{"formula": "MgLa2TaO6", "sg": "R-3", "case": "-1% biaxial strain in the (11-20) plane", "xc": "r2SCAN", "density of states within about 0.2 eV of the Fermi energy [states/eV per atom]": 0.396, "elastic strain energy [meV/atom]": 2.421, "mean in-plane stress (negative in compression) [GPa]": -2.981}
{"formula": "tetragonal barium vanadium cobalt phosphide BaVCoP2", "sg": "I-4m2", "xc": "MN15-L", "remark": "doubtful", "density of states within about 0.2 eV of the Fermi energy [states/eV per atom]": 0.596, "highest spin moment of any atom [μ_B]": 2.056}